DFT results

[DFT-PBEsol] Mg5MnPt6 (Immm, no. 71): average DOS within approximately ±0.4 eV of the Fermi level = 0.267 states/eV per atom, DOS spin polarization near E_F = -2.50 %, maximum local spin moment = 3.838 μ_B
[DFT (LDA)] MgSc4Al5 (P4/mmm, no. 123): average DOS within approximately ±0.2 eV of the Fermi level = 0.594 states/eV per atom
[DFT (r2SCAN)] Na3AsSe3 (R3c, no. 161), substitutional Ge impurity at the As site (Ge_As), 1 out of 4: net spin magnetic moment per cell = 0.999 μ_B, maximum local spin moment = 0.224 μ_B
[DFT (r2SCAN)] Rb2GeClI2Br (Immm): density = 3.827 g/cc, ⟨d_NN⟩ = 3.031 Å, unit-cell edge length a = 5.272 Å, lattice parameter b = 5.496 Å, c-axis length = 18.35 Å, ⟨d_NN⟩ for Br = 2.748 Å
[DFT (r2SCAN)] Ti3Ta4VC4 (P3m1, no. 156), substitutional Nb impurity at the Ti site (Nb_Ti) (site 1 of 3), 1 out of 12: average DOS within approximately ±0.4 eV of the Fermi level = 0.565 states/eV per atom
[optB88-vdW] SrCaMnO4 (I4mm, no. 107), neutral Sr vacancy defect (Vac_Sr), relative to the pure elements, supercell of 28 atoms (remark: doubtful: it includes the strain energy of another functional's geometry): defect formation energy = 8.72 eV
[DFT (r2SCAN)] Pt3O4 (Pm-3n, no. 223), (111) face, 8.1 Å slab: average DOS within approximately ±0.2 eV of the Fermi level = 0.811 states/eV per atom
[DFT (r2SCAN)] Cu3Au-type Pt3In, substitutional Au impurity at the In site (Au_In), 1 out of 8: average DOS within approximately ±0.4 eV of the Fermi level = 0.749 states/eV per atom
[DFT (r2SCAN)] IrRh2CoAl4 (R-3m, no. 166), (10-10) face, 3.6 Å slab: work function Φ = 4.32 eV
[DFT-PBEsol] BaY3Ru (Pmma, no. 51): average volume per atom = 31.5 Å^3/atom
[RS-DDH] cotunnite HfO2 (Pnma): computed largest E_g near the Fermi energy = 5.223 eV, computed E_gap (HOMO-LUMO) = 5.223 eV; vs expt.: HfO2 (amorphous): band gap = 5.7 eV (electron energy loss spectroscopy)
[DFT (r2SCAN)] EuCoO3 (Pnma, no. 62) (remark: doubtful): ΔH_f = -2.23 eV per atom
[DFT-PBEsol] Hf2Mo2C3 (C2/m, no. 12), (110) face, 9.0 Å slab: work function Φ = 3.01 eV
[HISS] MnRe5Cd2Ge4 (Cmmm) (remark: not the ground state): net magnetization = 0.28 μB per atom
[DFT-PBEsol] Na3VBr6 (C2, no. 5), (100) face, 13.4 Å slab: surface energy σ = 0.19 J/m^2
[MACE-MPA-0 (machine-learned potential)] HfNbTi2O8 (C222, no. 21), neutral O vacancy defect (Vac_O) (next to 1 Hf and 2 Ti), relative to the pure elements, supercell of 36 atoms: defect formation energy = 6.02 eV